## ordered Hg0.2Zn0.8S0.6Te0.4 (No. 44)
Stillinger-Weber (force field) results
B_0: 82 GPa